DFT (LDA) run on monoclinic WAlO4 in C2/m, no. 12, ε_biax = +3% in the (100) plane (remark: doubtful) finished: harmonic mean of the directional hole effective masses = 4.818 m0